First-principles data

low-density amorphous InGaZnO$_{4}$ (4.75 g/cm³), O atom (bonded to 1 In and 3 Zn; 3.38 Å from the defect) at an O vacancy holding one H (charge +1; as H on metal; the missing O was bonded to 3 In; nearest metals In at 1.9 Å, In at 2.1 Å, In at 2.1 Å, Zn at 3.2 Å and Zn at 3.4 Å); LAK on r2SCAN geometries (remark: such values missed their lab check; a learned potential made the glass); C_Q(¹⁷O): -0.99 MHz